Computed values

## CuPt₃Y₂ (space group #194)
optB88-vdW results
remark: doubtful: it includes the strain energy of another functional's geometry
energy of formation: -1.02 eV/atom

## Zn₁₁Eu (space group #141)
PET-OMat-S (machine-learned potential) results
energy of formation: -0.20 eV/atom

## Ni₂VGe (space group #11)
r²SCAN-L results
remark: doubtful: it includes the strain energy of another functional's geometry
energy of formation: -0.20 eV/atom

## Pb4SnS3Se2 (space group Cm)
SevenNet-0 (machine-learned potential) results
energy of formation: -0.52 eV/atom

## SrGa5 (space group P6/mmm)
optPBE-vdW results
remark: doubtful: it includes the strain energy of another functional's geometry
energy of formation: -0.26 eV/atom

## Hf3GaN2 (space group P63/mmc)
DFT-r2SCAN results
energy of formation: -1.43 eV/atom

## AuIr₂Lu₂YMg₃ (space group #38)
DFT-PBEsol results
energy of formation: -0.65 eV/atom

## HgCd₄SeTe₄ (space group #82)
LAK results
remark: doubtful: it includes the strain energy of another functional's geometry
energy of formation: -0.52 eV/atom

## IrLi₂Br₂Cl₄ (space group #2)
rev-vdW-DF2 results
energy of formation: -1.17 eV/atom

## K4PdAs2 (space group R-3m)
DFT-r2SCAN results
energy of formation: -0.44 eV/atom

## SnIrBaGe (space group #129)
DFT (LDA) results
remark: doubtful: it includes the strain energy of another functional's geometry
energy of formation: -0.54 eV/atom

## calcium peroxide (CaO₂) (space group #15)
TM results
remark: doubtful: it includes the strain energy of another functional's geometry
energy of formation: -2.11 eV/atom
measured: CaO2 (I4/mmm): formation enthalpy = -661 kJ/mol (298 K)

## Al₄InAsSb₄ (space group #160)
DFT-PBEsol results
energy of formation: -0.13 eV/atom

## NiCoAs (space group #189)
DFT-r2SCAN results
energy of formation: -0.09 eV/atom

## MoNbSe₄ (space group #12)
r²SCAN+D3(BJ) results
energy of formation: -0.86 eV/atom

## Zn₆TeS₅ (space group #157)
DFT-PBEsol results
energy of formation: -0.72 eV/atom